Compound & Space group & Theory & Result \\
\hline
Ba2Pd6InGe & C2/m & DFT (r2SCAN) & mean Bader charge (Ba) 1.33 e; mean Bader charge (Pd) -0.53 e; mean Bader charge (In) 0.35 e; mean Bader charge (Ge) 0.18 e \\
V$_{6}$NiAs (vanadium nickel arsenide) & #200 & DFT (r2SCAN) & interband ε2 (0.5 eV) 84; interband ε2 (0.75 eV) 65; interband ε2 (1 eV) 58; interband ε2 (1.25 eV) 61; interband ε2 (1.5 eV) 54; interband ε2 (2 eV) 32 \\
La$_{4}$SbAs$_{2}$Se & #10 & r2SCAN+rVV10 & states at the Fermi level 0.28 per eV per atom \\
Ni$_{20}$Sn$_{3}$B$_{6}$ (nickel tin boride) & #225 & DFT (r2SCAN) & reflectance (450 nm) 45 %; reflectance (550 nm) 48 %; reflectance (633 nm) 54 %; reflectance (650 nm) 55 % \\